crystal	space group	method	heat of formation [eV per atom]
Ca3PCl3	Pm-3m	HSE06	-2.1